At the rev-vdW-DF2 level, the band of the Ge-O stretch of OH bonded to Ge (mixed with the torsion of OH bonded to Ge; one mode per cell) at the reacting site after the step Ge-O-H* + HfCl4 → Ge-O-HfCl3* + HCl (earlier: GeCl4 binds at O-H and loses Cl as HCl, then H2O replaces the grafted group's Cl with OH, releasing HCl (three times)) on α-cristobalite SiO2(101) surface with 4.9 single silanol groups per nm² (in-plane cell area of 1.6 nm²) (remark: not checked against measurements; the product may have lower forms; less sure, as it couples to atoms that were held) shows an IR intensity per cell with the field normal to the surface of 0.5 km/mol.
According to rev-vdW-DF2, the band of the symmetric N-H stretch of weakly hydrogen-bonded NH2 bonded to Si (3 modes per cell) at the reacting site before the step N-H* + Mo(NtBu)2(NMe2)2 → N-Mo(NtBu)2(NMe2)* + HNMe2 on β-Si3N4(0001) covered with NH2 (6.0 nm⁻²) and NH (6.0 nm⁻²) (in-plane cell area of 1.5 nm²) (remark: not checked against measurements) has an IR intensity per cell with the field normal to the surface of 0.0 km/mol.
At the r2SCAN+rVV10 level, the band of the Si-H stretch of SiH bonded to three Si (2 modes per cell) at the reacting site after the step SiHCl3(g) → SiHCl2* + Cl* (at two neighbouring top atoms (bare Si and bare Si)) on otherwise hydrogen-covered silicon (111) face (in-plane cell area of 1.2 nm²) (remark: not checked against measurements; the product may have lower forms) shows an IR intensity per cell with the field normal to the surface of 11 km/mol.
According to rev-vdW-DF2, the band of the C-H stretch of CH3 bonded to three Ru (the lower in wavenumber of 2 such; one mode per cell) at the reacting site after the step AlMe3 → AlMe2* + Me* on (2×2)-O/Ru(0001), 0.25 ML in hcp hollow sites (in-plane cell area of 1.0 nm²) (remark: not checked against measurements; the product may have lower forms) has an IR intensity per cell with the field normal to the surface of 0.0 km/mol.
According to r2SCAN+rVV10, the band of the bend of OH bonded to Ga (mixed with the bend of OH bonded to two Zn; the higher in wavenumber of 2 such; one mode per cell) at the reacting site after the step O-H* + AlMe3 → O-AlMe2* + CH4 on a-InGaZnO4 with 6.9 surface OH sites per nm² (in-plane cell area of 1.2 nm²) (remark: not checked against measurements; one small patch, and a learned potential made the glass; the product may have lower forms) has an IR intensity per cell with the field normal to the surface of 2.8 km/mol.